DFT results

According to DFT (r2SCAN), hexagonal Zr3NiRh2Al3 (space group P-62m, No. 189) has a real relative permittivity (n² − k²) at 633 nm of 5.8 and an ε2 at 633 nm of 28.